First-principles data

At the GW (G₀W₀@HSE06) level, ordered In0.4Ga0.2Al0.4As in I-4m2 shows a calculated energy band gap of 1.63 eV.
At the DFT (PBEsol) level, ordered Mg0.5Hg0.5Te in C2/m shows a mean atomic volume of 28.8 Å^3/atom.
At the r2SCAN meta-GGA level, R-Nb2O5 in C2/m (-3% uniaxial strain along [001], other dimensions held) shows a calculated smallest direct gap of 3.210 eV. When unstrained Nb2O5 (orthorhombic, Pbam) is measured, the band gap is 3.5 eV.
According to DFT (PBEsol), AgBO2 in C2/m has a unit-cell parameter a of 10.06 angstrom, a b of 4.053 angstrom, a length of lattice vector c of 5.157 angstrom, a theoretical density of 5.096 g/cm3, a mean nearest-neighbour distance of 1.641 angstrom and a cell angle beta (conventional cell) of 110.9 °.